| Formula | Symmetry | Case | Method | Calculated band gap [eV] |
|---|---|---|---|---|
| La4O | Pm-3m | (110) in-plane biaxial strain of -2.4% | WC | 0.00 |